Simulation summary

We ran DFT-PBEsol on the (110) facet of tetragonal IrCoCdSi (P4mm) (thickness t = 4.0 Å) and found that its electronic DOS in a window of about ±0.2 eV centered on the Fermi energy is 1.166 states/eV per atom, its spin polarization ratio near the Fermi energy is -45.17 % and its maximum spin magnetic moment on a single atom is 1.331 Bohr magnetons.

We ran DFT-PBE on a thin film exposing the (110) face of MnNi2Si (roughly 8 Å in thickness, outermost Mn sites occupied by V) and found that its electronic DOS in a window of about ±0.2 eV centered on the Fermi energy is 0.997 states/eV per atom, its spin polarization ratio near the Fermi energy is 28.91 % and its maximum spin magnetic moment on a single atom is 3.324 Bohr magnetons.

We ran DFT-r2SCAN on rhombohedral ordered Hf0.5Zr0.5C (R-3m) and found that its electronic DOS in a window of about ±0.2 eV centered on the Fermi energy is 0.128 states/eV per atom.

When the (001) facet of copper (thickness t = 8.9 Å) is calculated with DFT-PBEsol, the electronic DOS in a window of about ±0.2 eV centered on the Fermi energy is 0.325 states/eV per atom.